Simulation summary

Formula  System  Theory  Film's refractive index n at 212 nm  Film's extinction coefficient k at 212 nm
4H-InN  gap: HSE06, wavelength: 212, period: 110, width: 33, height: 165  r2SCAN, with independent particles  2.15  1.08